crystal  case  theory  remark  net Rh growth per cycle (300 °C) [atoms/nm²]
thermal atomic layer deposition of Rh on Rh(111) from RhF6 and CH3CH2OH, with RhF6 dosed first  doses: 10 Pa for 2 s then 100 Pa for 10 s, with 5 s purges  a mean-field microkinetic model on RPBE//rev-vdW-DF2 (worse than guessing on published processes)  this model missed its lab check; saturation is unsure, as dense layers rebuild the surface; self-limited growth  0.34